Calculated properties

compound & space group & case & functional & remark & unpaired electron number in the q = 0 state & unpaired electron number in the q = -1 state \\
\hline
MgScGaO$_{4}$ & Imma & magnesium antisite on the scandium site & r²SCAN with HSE06 band edges & further charges may be stable & 1 & 0.00 \\